Calculations on a (001) slab of Y$_2$Al$_3$As$_2$ (yttrium aluminum arsenide) in C2/m (d$_{slab}$ = 21.0 Å) with DFT (PBEsol) yield an E$_{vac}$ − E$_F$ of 3.67 eV.